HISS gives a Si vacancy near the interface of SiO2 on 4H-SiC(11-20) (0.7 Å into the 4H-SiC from interface 1, at a site bonded to 3 C + 1 O) (remark: one site in one model; a metastable level in HSE06; the same calculation in HSE06 missed its lab check) a (-2/-3) charge transition level above the VBM of 4H-SiC of 3.51 eV.